Computed values

A neutral Al monovacancy (V_{Al}) in AlB2N3 in #36 (relative to the pure elements, supercell of 48 atoms) was studied in DFT (LDA) (remark: doubtful: it includes the strain energy of another functional's geometry), where its E_f equals 6.77 eV. Within SevenNet-0 (machine-learned potential), a neutral H interstitial (H_{i}) in MoVS2Se2 in #156 (relative to the pure elements, supercell of 24 atoms) (remark: doubtful: it includes the strain energy of another functional's geometry) is found to have an E_f of 1.20 eV. Within DFT-r2SCAN, a neutral Li interstitial (Li_{i}) in ordered Si0.5Ge0.25Sn0.25 in #115 (relative to the pure elements, supercell of 32 atoms) (remark: doubtful: it includes the strain energy of another functional's geometry) is found to have an E_f of 0.27 eV. Within DFT-PBE, a neutral Ti monovacancy (V_{Ti}) in TiSi in #65 (Ti-rich limit, 32-atom supercell) is found to have an E_f of 1.45 eV. Within DFT-PBEsol, a neutral C vacancy (next to 3 Si and 1 Ta) in TaSiC2 in P3m1 (36-atom cell, from the pure elements) is found to have an E_f of 1.70 eV. A neutral Te monovacancy (V_{Te}) (site 2 of 2) in WMo3Se6Te2 in #156 (relative to the pure elements, supercell of 36 atoms) was studied in DFT-PBE (remark: doubtful: it includes the strain energy of another functional's geometry), where its E_f equals 1.53 eV. A neutral O monovacancy (V_{O}) (site 2 of 3) in ordered Sn0.75Ge0.25O2 in #71 (relative to the pure elements, supercell of 24 atoms) was studied in DFT (LDA) (remark: doubtful), where its E_f equals 4.40 eV. Within DFT-r2SCAN, a neutral Cu-on-Ni antisite in NiCuSb2 in P-3m1 (36-atom cell, from the pure elements) is found to have an E_f of 0.77 eV. A neutral Ge-on-Sn antisite defect (Ge_{Sn}) in SnSi2Ge3 in #156 (relative to the pure elements, supercell of 24 atoms) was studied in DFT (LDA) (remark: doubtful: it includes the strain energy of another functional's geometry), where its E_f equals -0.21 eV. Within DFT-PBEsol, a neutral Mg-on-Zn antisite defect (Mg_{Zn}) (site 1 of 2) in ordered Mg0.25Zn0.75O in #38 (relative to the pure elements, supercell of 32 atoms) is found to have an E_f of -2.41 eV. Within DFT (LDA), a neutral Na-on-Li antisite defect (Na_{Li}) in NaLiNb2O6 in #146 (relative to the pure elements, supercell of 40 atoms) (remark: doubtful: it includes the strain energy of another functional's geometry) is found to have an E_f of 0.06 eV. A neutral Cu-on-Ge antisite in stannite Cu2CdGeSe4 in I-42m (32-atom cell, from the pure elements) was studied in DFT-PBEsol, where its E_f equals 1.04 eV. A neutral S monovacancy (V_{S}) (next to 3 Pt) in SnPtS2Se2 in #156 (relative to the pure elements, supercell of 24 atoms) was studied in r2SCAN+D3(BJ), where its E_f equals 2.32 eV. Within DFT (LDA), a neutral Cu monovacancy (V_{Cu}) (next to 2 Cu and 6 Ru) in Ru3Cu3Al2 in #166 (relative to the pure elements, supercell of 32 atoms) is found to have an E_f of 1.26 eV. Within SevenNet-l3i5+D3(BJ) (machine-learned potential), a neutral In vacancy (site 4 of 5) in In5As2Sb3 in Cm (30-atom cell, from the pure elements) is found to have an E_f of 1.06 eV. A neutral Ga-on-Al antisite (site 3 of 5) in GaAl5N6 in Cm (36-atom cell, from the pure elements) was studied in PW91 (remark: doubtful: it includes the strain energy of another functional's geometry), where its E_f equals 2.00 eV. Within PET-OMat-S (machine-learned potential), a neutral Cu interstitial (Cu_{i}) in SnSi5Ge5C in #6 (relative to the pure elements, supercell of 24 atoms) is found to have an E_f of 0.29 eV. A neutral P-on-Al antisite defect (P_{Al}) (next to 2 As and 2 P) in ordered AlP0.8As0.2 in #8 (relative to the pure elements, supercell of 30 atoms) was studied in PET-OMat-S (machine-learned potential), where its E_f equals 2.70 eV. Within optB88-vdW, a neutral Li interstitial in SnPtSSe3 in P3m1 (24-atom cell, from the pure elements) (remark: doubtful: it includes the strain energy of another functional's geometry) is found to have an E_f of -1.26 eV. Within PBE+D3, neutral interstitial In (In_{i}) in ordered InSe0.75S0.25 in #156 (relative to the pure elements, supercell of 32 atoms) (remark: doubtful: it includes the strain energy of another functional's geometry) is found to have an E_f of 1.72 eV. A neutral Pd-on-Si antisite (next to 4 Pd and 5 Pt) in PtPdSi in Amm2 (36-atom cell, from the pure elements) was studied in DFT-PBEsol, where its E_f equals 2.85 eV. A neutral N interstitial (N_{i}) in TiTaNbC3 in #156 (relative to the pure elements, supercell of 24 atoms) was studied in DFT-PBE, where its E_f equals 3.65 eV. Within DFT-PBE, a neutral Ga monovacancy (V_{Ga}) in AlGa2As3 in #119 (relative to the pure elements, supercell of 54 atoms) is found to have an E_f of 3.22 eV. A neutral Ag monovacancy (V_{Ag}) in CaAg in #63 (Ag-rich limit, 24-atom supercell) was studied in DFT-PBEsol, where its E_f equals 0.80 eV.